First-principles data

| compound | functional | net change in energy since the start [eV] |
|---|---|---|
| bulk Si + 1 In + 2 Si (q = +2, config. 867067) | r²SCAN | -1.15 |